gaseous GaMe(nBu) (name: butyl(methyl)gallium) was studied in ωB97M-V//ωB97X-D3(BJ), where its Ga 4p component of the MO emptied upon vertical ionization equals 44 %, its Ga 4s component of the MO emptied upon vertical ionization equals 21 %, its C 2p component of the MO emptied upon vertical ionization equals 19 %, its H 1s component of the MO emptied upon vertical ionization equals 5 %, its contribution from outside the free atoms' occupied shells to the orbital emptied by vertical ionisation equals 6 % and its root-mean-square radius of the orbital emptied on vertical ionisation equals 1.9 Å.